Computed values

| formula | system | method | remark | result |
|---|---|---|---|---|
| amorphous SiO2 with 4.1×10¹⁴ OH/cm² | reaction [C4H10O2Si]H* + HfCl4 → [C4H10O2Si]HfCl3* + HCl at a full inhibitor layer of butyltrihydroxysilane (bound by Si(nBu)(OH)3 + H* → SiC4H11O2* + H2O; 2.8 per nm²), less one molecule per cell,, surface cell area 1.45 nm² | r2SCAN+rVV10 | one patch of a glass that a learned potential made; the slab has a lower form | d_TS(H–Cl), reacting atoms 1.39 Å; d_TS(Hf–O), reacting atoms 2.07 Å; d_TS(O–H), reacting atoms 1.48 Å; d_TS(Hf–Cl), reacting atoms 2.76 Å |
| amorphous HfO2 with 6.7×10¹⁴ OH/cm² | reaction O-H* + HfCl4 → O-HfCl3* + HCl at a full inhibitor layer of trimethoxy(phenyl)silane (bound by SiPh(OMe)3 + H* → SiC8H11O2* + CH4O; 2.5 per nm²), surface cell area 1.19 nm² | r2SCAN+rVV10 | an unconfirmed saddle; one patch of a glass that a learned potential made; other bonds change too | d_TS(H–Cl), reacting atoms 1.37 Å; d_TS(Hf–O), reacting atoms 1.95 Å; smallest of 3 reacting O–H interatomic distances at the saddle point 0.98 Å; TS O–H distance (reacting, longest of 3) 2.12 Å; d_TS(Hf–Cl), reacting atoms 4.38 Å |
| amorphous Al2O3 with 7.2×10¹⁴ OH/cm² | reaction O-H* + MoCl5 → O-MoCl4* + HCl at a full inhibitor layer of (dimethylamino)dimethyl(octyl)silane (bound by SiMe2(nOct)(NMe2) + H* → SiC10H23* + C2H7N; 2.7 per nm²), less one molecule per cell,, surface cell area 1.11 nm² | r2SCAN+rVV10 | energies may be too low, as the slab itself rearranged; one patch of a glass that a learned potential made; the slab has a lower form | d_TS(H–Cl), reacting atoms 1.50 Å; d_TS(Mo–O), reacting atoms 1.93 Å; d_TS(O–H), reacting atoms 1.29 Å; d_TS(Mo–Cl), reacting atoms 2.68 Å |